First-principles data

formula, symmetry, case, theory, mean atomic volume [Å^3/atom]
TiTaC2, "R3m, #160", biaxially strained by +1% in the (0001) plane, PET-MAD-S 1.6 (machine-learned potential), 13.7